DFT results

Formula & Space group & Method & Remark & Result \\
\hline
Hf3Zr2Rh3 & Immm & DFT (r2SCAN) & - & imaginary part of the interband dielectric function at 3 eV 14; imaginary part of the interband dielectric function at 5 eV 11 \\
RbAg$_5$F$_8$ & C2/m & hybrid DFT (HSE06) & - & theoretical bandgap energy 0.2 eV \\
ZrCo$_4$Zn$_8$ & I4/mmm & DFT (r2SCAN) & - & absolute value of eQV_zz/h at the cobalt nucleus 19.2 MHz; Co NQR frequency ν$_{NQR}$ (highest line) 4.04 MHz \\
CsTlCu$_2$I$_4$ & I222 & r2SCAN+rVV10 & - & copper electric field gradient (V$_{zz}$) -6.57 ×10²¹ V/m²; asymmetry parameter of the electric field gradient at Cu 0.08; absolute value of eQV_zz/h at the copper nucleus 34.9 MHz; Cu NQR frequency ν$_{NQR}$ (highest line) 17.5 MHz; iodine electric field gradient (V$_{zz}$) 27.3 ×10²¹ V/m²; asymmetry parameter of the electric field gradient at I 0.55 \\
FrBiO₃ & R3̄, no. 148 & DFT (r2SCAN) & - & electron density-of-states effective mass 0.46 m₀; N$_c$ at 300 K 7.9e+18 cm⁻³; energy difference between the first and second conduction bands 2.11 eV; hole effective mass m$_h$* 12 m₀; hole density-of-states effective mass 24 m₀; N$_V$ (300 K) 3e+21 cm⁻³ \\
Y$_2$Cu$_2$Ga & C2/c & DFT (r2SCAN) & - & plasma energy 2.69 eV; rms Fermi velocity ⟨v_F²⟩^(1/2) 3.45 ×10⁵ m/s; bulk resistivity × electron mean free path 25.3 ×10⁻¹⁶ Ω m²; smallest intraband plasma frequency 2.36 eV; plasma frequency along the direction where it is highest 3.12 eV; resistivity × MFP along the best axis 20.0 ×10⁻¹⁶ Ω m² \\
Ba$_2$Al$_3$Si$_2$ & C2/m & DFT (r2SCAN) & - & B$_0$ 47 GPa \\
TiMnGa2 & P4/mmm & DFT (r2SCAN) & - & L* 75; redness (a*) 1; yellowness (b*) 2; chroma C* 3 \\
LaAcNb$_2$O$_8$ & I$\bar{4}$ & DFT (r2SCAN) & - & 5f-projected electron count per Ac site in the occupied bands 0.4; actinium 5f band centre (filled states only, valence band top at zero) -1.79 eV; 4d-projected electron count per Nb site in the occupied bands 2.6; niobium 4d band centre (filled states only, valence band top at zero) -2.93 eV; 2p-projected electron count per O site in the occupied bands 4.8; oxygen 2p band centre (filled states only, valence band top at zero) -1.74 eV \\
Sr$_2$YbMoO$_6$ & P2$_1$/c & r2SCAN+U & - & absolute value of eQV_zz/h at the molybdenum nucleus 4.37 MHz; Mo NQR frequency ν$_{NQR}$ (highest line) 1.28 MHz \\
VNiRuRh & Pmmm & DFT (r2SCAN) & - & rhodium electric field gradient (V$_{zz}$) 3.99 ×10²¹ V/m²; asymmetry parameter of the electric field gradient at Rh 0.18 \\
Ca$_2$MnPt$_7$P$_3$ & I$\bar{4}$m2 & DFT (r2SCAN) & metallic, and in good metals electrons carry most of the heat & ratio of bulk to shear moduli (K/G) 2.88; longitudinal sound velocity 4.44 km/s; transverse sound velocity 2.16 km/s; average elastic wave velocity v$_m$ 2.43 km/s; characteristic Debye temperature Θ 282 K; minimum lattice thermal conductivity κ$_{min}$ 0.74 W/(m·K) \\
RhPt$_7$Cu$_4$ & P$\bar{3}$m1 & DFT (r2SCAN) & - & absolute local spin moment on Rh including SOC 0.69 μB; total spin moment (SOC included) 1.15 μB per formula unit \\
Nb$_3$Mo$_2$Au & P4/mmm & DFT (r2SCAN) & - & imaginary part of the interband dielectric function at 0.5 eV 110; imaginary part of the interband dielectric function at 0.75 eV 44; imaginary part of the interband dielectric function at 1 eV 38; imaginary part of the interband dielectric function at 1.25 eV 42; imaginary part of the interband dielectric function at 1.5 eV 41; imaginary part of the interband dielectric function at 2 eV 32 \\
YTh$_3$P$_4$ & Pm$\bar{3}$m & DFT (r2SCAN) & - & closest Th–P contact distance 2.92 angstrom; closest Y–P contact distance 2.92 angstrom \\
Ba$_2$SiSe$_4$ & P2$_1$/m & r2SCAN+rVV10 & - & B$_0$ 32 GPa \\
AgBi$_2$InS$_5$ & Cmc2$_1$ & DFT (r2SCAN) & - & single-crystal elastic constant C11 96.0 GPa; single-crystal elastic constant C12 33.5 GPa; single-crystal elastic constant C13 23.0 GPa; single-crystal elastic constant C22 47.9 GPa; single-crystal elastic constant C23 25.2 GPa; single-crystal elastic constant C33 58.2 GPa \\
C$_2$H$_5$ClZn & Pbca & r2SCAN+rVV10 & - & effective mass of electrons 0.98 m₀ \\
YbAlPO & Pmc2$_1$ & DFT (r2SCAN) & - & closest Al–O contact distance 1.82 angstrom; closest Al–P contact distance 2.35 angstrom; closest Yb–O contact distance 2.35 angstrom \\
BaPdAuAl2 & P4/nmm & DFT (r2SCAN) & metallic, and in good metals electrons carry most of the heat & ratio of bulk to shear moduli (K/G) 2.97; longitudinal sound velocity 3.62 km/s; transverse sound velocity 1.75 km/s; average elastic wave velocity v$_m$ 1.96 km/s; characteristic Debye temperature Θ 208 K; minimum lattice thermal conductivity κ$_{min}$ 0.50 W/(m·K) \\
Rb$_2$ScPuS$_4$ & P2/m & r2SCAN+rVV10 shifted to the HSE06 gap & - & long-wavelength limit of the optical refractive index n$_∞$ 2.23; optical permittivity ε$_{opt}$ 4.95; optical constant n at 589 nm 2.40; birefringence in the long-wavelength limit 0.210; birefringence (λ = 589 nm) 0.325; E$_{onset}$ (direct absorption, α = 1/μm) 2.30 eV \\
Sc$_{10}$RuAl$_3$ & P6$_3$/mmc & DFT (r2SCAN) & - & mean Bader effective charge Q$_B$ of Sc 0.98 e; mean Bader effective charge Q$_B$ of Ru -3.52 e; mean Bader effective charge Q$_B$ of Al -2.09 e \\
LaZrTa$_3$O$_{11}$ & C2 & r2SCAN shifted to the HSE06 gap & - & n (E ∥ b, λ = 589 nm) 2.12; refractive index n$_a$ at 589 nm 2.13; refractive index at 589 nm for light polarized along c 2.14 \\
Na$_6$GaP$_3$ & P$\bar{1}$ & r2SCAN shifted to the HSE06 gap & - & refractive index n for 589 nm light polarised normal to (001) 2.63; refractive index at 589 nm in a direction 21° from the b axis 3.18; n(589 nm) at 8° from the a axis 3.20 \\
SrPtIn$_4$ & Cmcm & DFT (r2SCAN) & - & shear modulus μ 30.3 GPa; Young modulus 77.9 GPa; Poisson's ratio 0.29; density ρ 8.34 g cm⁻³; bulk modulus B 60.8 GPa; universal anisotropy index A^U 0.62 \\
ZrO(SeO4) & C2/c & r2SCAN shifted to the HSE06 gap & - & long-wavelength limit of the optical refractive index n$_∞$ 1.81; optical permittivity ε$_{opt}$ 3.29; optical constant n at 589 nm 1.84; birefringence in the long-wavelength limit 0.233; birefringence (λ = 589 nm) 0.258; Abbe's number 37 \\
Sc$_3$InN$_2$ & P6$_3$/mmc & DFT (r2SCAN) & - & Re(ε) at 633 nm -0.88; optical dielectric constant (imaginary part, 633 nm) 15 \\
LaAuSnS & R$\bar{3}$m & r2SCAN+rVV10 & - & mean Bader effective charge Q$_B$ of La 1.84 e; mean Bader effective charge Q$_B$ of Au -1.14 e; mean Bader effective charge Q$_B$ of Sn 0.54 e; mean Bader effective charge Q$_B$ of S -1.25 e \\
C12H4N2S2 & P-1 & r2SCAN+rVV10 & - & single-crystal elastic constant C44 2.9 GPa; single-crystal elastic constant C55 3.3 GPa; single-crystal elastic constant C66 8.6 GPa; single-crystal elastic constant C14 0.6 GPa; single-crystal elastic constant C15 0.3 GPa; single-crystal elastic constant C16 -0.3 GPa \\
K8CaSe6 & I-42m & hybrid DFT (HSE06) & - & theoretical bandgap energy 0.0 eV \\
orthorhombic UB$_2$C & - & DFT (r2SCAN) & - & closest B–C contact distance 1.51 angstrom; closest U–C contact distance 2.48 angstrom \\
Ni$_2$CoGe & P4/mmm & DFT (r2SCAN) & - & theoretical bandgap energy 0.0 eV \\